DFT results

| Formula | Symmetry | Case | Theory | Remark | Migration energy at +2% biaxial strain in the (001) plane [eV] |
|---|---|---|---|---|---|
| HfO2 | Pca21 | W migration by the interstitial mechanism, path: the lowest for long-range travel along one line, charge +2 | r²SCAN | a rival form or path lies close; a doubtful electronic state; it may have changed its form; not checked against measurements | 3.357 |